Simulation summary

[HSE06] hexagonal BeSTe2Zn2 (P63mc): atomic volume = 23.7 Å3/atom
[r2SCAN] rhombohedral ordered Ga0.4Al0.6P0.2As0.8 (R3m): atomic volume = 22.3 Å3/atom
[SevenNet-l3i5 (machine-learned potential)] tetragonal Nb2Ta5 (I4/mmm): atomic volume = 18.3 Å3/atom
[bond-order (force field)] Zn2CdTe3 (Cmc21): atomic volume = 29.4 Å3/atom
[PET-MAD-S 1.6 (machine-learned potential)] Ag6AsPSe8 (Pm): atomic volume = 24.7 Å3/atom
[r2SCAN] cubic Co3Fe5 (Im-3m): atomic volume = 11.4 Å3/atom
[PBEsol] monoclinic C8NbSi2Ti4W (Pm): atomic volume = 12.3 Å3/atom
[HSE06+D3] GeSSe (Pmm2): atomic volume = 25.6 Å3/atom
[PET-OMat-S (machine-learned potential)] orthorhombic AlLaSe2 (Pmc21): atomic volume = 25.1 Å3/atom
[r2SCAN] tetragonal Cd2GaLiSe4 (I-42m): atomic volume = 26.1 Å3/atom
[r2SCAN+D3(BJ)] monoclinic ordered Sc2Se1.5Te1.25S0.25 (Pm): atomic volume = 26.3 Å3/atom
[HSE06] CdZn2HgSTe3 (Amm2): atomic volume = 29.5 Å3/atom